Calculations on an O atom (bonded to 2 In and 1 Ga; 2.63 Å from the defect) at interstitial H (charge -1; as H on metal; nearest metals Zn at 1.6 Å, In at 1.8 Å, In at 3.4 Å, In at 3.4 Å and Zn at 3.4 Å) in amorphous InGaZnO4 (cooled at 3 K/ps) with LAK on r2SCAN geometries (remark: such values missed their lab check; a learned potential made the glass; usually not the lowest form at this charge; includes a lasting rearrangement of the glass) yield a quadrupole coupling C_Q of ¹⁷O of 4.45 MHz. With LAK on r2SCAN geometries, we obtain for an O atom (bonded to 1 In, 1 Ga and 2 Zn; 3.39 Å from the defect) at an O vacancy holding one H (charge +1; as H on metal; the missing O was bonded to 2 Ga and 1 Zn; nearest metals Ga at 1.9 Å, Zn at 1.9 Å, Ga at 2.4 Å, Ga at 3.7 Å and Zn at 3.9 Å) in amorphous In-Ga-Zn oxide (In:Ga:Zn = 1:3:2) (remark: such values missed their lab check; a learned potential made the glass) a quadrupole coupling C_Q of ¹⁷O of -1.53 MHz. With DFT (r2SCAN), we obtain for an O atom (bonded to 1 Ga and 3 Zn; 3.15 Å from the defect) at interstitial H (charge -1; as H on metal; nearest metals Zn at 1.7 Å, Zn at 1.7 Å, Zn at 2.8 Å, Ga at 2.8 Å and Zn at 3.1 Å) in amorphous ternary oxide containing gallium and zinc in a mole ratio of 1 to 2 (remark: such values missed their lab check; a learned potential made the glass; usually not the lowest form at this charge; the sign means little, as η is near 1) a quadrupole coupling C_Q of ¹⁷O of -2.78 MHz and a field-gradient asymmetry η of 0.99. Calculations on an O atom (bonded to 1 In and 2 Ga at 1.87 to 2.33 Å) in In-Ga-Zn oxide (amorphous, 2:2:1 metal atomic ratio) (melt-quench model no. 3, without defects) with LAK on r2SCAN geometries (remark: such values missed their lab check; a learned potential made the glass) yield a quadrupole coupling C_Q of ¹⁷O of 3.56 MHz. With HSE06 on r2SCAN geometries, we obtain for an O atom (bonded to 1 In, 1 Ga and 2 Zn; 3.24 Å from the defect) at interstitial H (charge -1; as a hydroxyl; nearest metals Zn at 2.3 Å, Ga at 2.5 Å, Ga at 2.5 Å, Zn at 2.6 Å and Zn at 2.8 Å) in In-Ga-Zn oxide (amorphous, 2:1:2 metal atomic ratio) (remark: such values missed their lab check; a learned potential made the glass; metals trap two of the electrons, and in HSE06 such forms are almost never as stable as charge +1) a quadrupole coupling C_Q of ¹⁷O of 1.48 MHz. With LAK on r2SCAN geometries, we obtain for an O atom (bonded to 4 In; 3.53 Å from the defect) at interstitial H (charge +1; as a hydroxyl; nearest metals In at 2.5 Å, In at 2.6 Å, In at 2.6 Å, In at 2.9 Å and In at 3.1 Å) in In-Ga-Zn oxide (amorphous, 10:1:1 metal atomic ratio) (remark: such values missed their lab check; a learned potential made the glass) a quadrupole coupling C_Q of ¹⁷O of 2.53 MHz. With LAK on r2SCAN geometries, we obtain for an O atom (bonded to 1 In and 3 Zn; 3.95 Å from the defect) at an O vacancy (charge +2; the missing O was bonded to 1 In and 3 Zn; nearest metals Zn at 2.0 Å, Zn at 2.3 Å, In at 2.4 Å, Zn at 2.6 Å and Zn at 3.3 Å) in In-Ga-Zn oxide (amorphous, 1:1:4 metal atomic ratio) (remark: such values missed their lab check; a learned potential made the glass) a quadrupole coupling C_Q of ¹⁷O of -2.23 MHz. Calculations on an O atom (bonded to 2 Ga and 1 Zn; to 1 Ga and 2 Zn without the defect; 2.02 Å from the defect) at an O vacancy holding one H (charge +1; as H on metal; the missing O was bonded to 2 Ga and 1 Zn; nearest metals Zn at 1.9 Å, Ga at 2.1 Å, Ga at 2.2 Å, Ga at 3.2 Å and Zn at 3.2 Å) in amorphous ternary oxide containing gallium and zinc in a mole ratio of 1 to 1 with HSE06 on r2SCAN geometries (remark: such values missed their lab check; a learned potential made the glass; the sign means little, as η is near 1) yield a quadrupole coupling C_Q of ¹⁷O of 3.88 MHz. Calculations on an O atom (bonded to 3 In at 2.12 to 2.19 Å) in a-In$_2$O$_3$ (melt-quench model no. 1, without defects) with HSE06 on r2SCAN geometries (remark: such values missed their lab check; a learned potential made the glass) yield a quadrupole coupling C_Q of ¹⁷O of 4.61 MHz. With DFT (r2SCAN), we obtain for an O atom (bonded to 4 In; to 3 In without the defect; 3.36 Å from the defect) at interstitial H (charge -1; as a hydroxyl; nearest metals In at 2.7 Å, In at 2.8 Å, In at 2.9 Å, Ga at 2.9 Å and Zn at 3.1 Å) in In-Ga-Zn oxide (amorphous, 3:1:1 metal atomic ratio) (remark: such values missed their lab check; a learned potential made the glass; it may ionize in a larger cell; metals trap two of the electrons, and in HSE06 such forms are almost never as stable as charge +1; includes a lasting rearrangement of the glass) a quadrupole coupling C_Q of ¹⁷O of -1.95 MHz and a field-gradient asymmetry η of 0.16. Calculations on an O atom (bonded to 2 Ga and 2 Zn at 1.91 to 2.13 Å) in amorphous In-Ga-Zn oxide (In:Ga:Zn = 2:1:1) (defect-free, quenched sample 2) with DFT (r2SCAN) (remark: such values missed their lab check; a learned potential made the glass; the sign means little, as η is near 1) yield a quadrupole coupling C_Q of ¹⁷O of -2.50 MHz and a field-gradient asymmetry η of 0.93. With LAK on r2SCAN geometries, we obtain for an O atom (bonded to 2 Ga and 2 Zn at 1.89 to 2.17 Å) in In-Ga-Zn oxide (amorphous, 1:2:1 metal atomic ratio) (melt-quench model no. 3, without defects) (remark: such values missed their lab check; a learned potential made the glass) a quadrupole coupling C_Q of ¹⁷O of 4.18 MHz. Calculations on an O atom (bonded to 1 In, 1 Ga and 1 Zn; 3.46 Å from the defect) at an O vacancy (charge +2; the missing O was bonded to 1 In, 2 Ga and 1 Zn; nearest metals Zn at 2.3 Å, In at 2.6 Å, Ga at 2.8 Å, Ga at 2.9 Å and Ga at 3.1 Å) in In-Ga-Zn oxide (amorphous, 1:3:6 metal atomic ratio) with HSE06 on r2SCAN geometries (remark: such values missed their lab check; a learned potential made the glass) yield a quadrupole coupling C_Q of ¹⁷O of 6.81 MHz. Calculations on an O atom (bonded to 2 In and 1 Ga; 2.92 Å from the defect) at an O vacancy holding one H (charge +1; as H on metal; the missing O was bonded to 1 In, 1 Ga and 1 Zn; nearest metals Ga at 1.8 Å, In at 2.1 Å, Zn at 2.4 Å, In at 3.2 Å and Zn at 3.3 Å) in amorphous In-Ga-Zn oxide (In:Ga:Zn = 4:2:3) with HSE06 on r2SCAN geometries (remark: such values missed their lab check; a learned potential made the glass) yield a quadrupole coupling C_Q of ¹⁷O of 4.68 MHz. With HSE06 on r2SCAN geometries, we obtain for an O atom (bonded to 4 Ga; 3.13 Å from the defect) at an O vacancy holding one H (charge -1; as H on metal; the missing O was bonded to 3 Ga; nearest metals Ga at 1.3 Å, Ga at 2.0 Å, Ga at 2.4 Å, Ga at 3.0 Å and Ga at 3.5 Å) in amorphous ternary oxide containing gallium and zinc in a mole ratio of 5 to 1 (remark: such values missed their lab check; a learned potential made the glass; metals trap two of the electrons, and in HSE06 such forms are almost never as stable as charge +1) a quadrupole coupling C_Q of ¹⁷O of 2.43 MHz.